formula  symmetry  system  theory  remark  net spin on the atom (in its Voronoi cell) [electrons]
HfO2  Pca21  W on Hf's site, charge -2, spin 1, about C1 symmetry, nucleus: Hf with 8 O at 2.03 to 2.76 Å, 3.7 Å from the atom with the most spin  DD-PBE0 on HSE06 geometries  this charge is never the stable one; the electron may be partly the host's own  0.008